First-principles data

QSGW with the vertex run on Mg3Te2Se (Cc, monoclinic) finished: bandgap E_g (QSGW + vertex) = 4.06 eV, minimum vertical gap E_g,dir at the vertex-corrected QSGW level = 4.06 eV
QSGW with the vertex run on Zn5SeS4 (I-4m2, tetragonal) finished: bandgap E_g (QSGW + vertex) = 3.72 eV, minimum vertical gap E_g,dir at the vertex-corrected QSGW level = 3.72 eV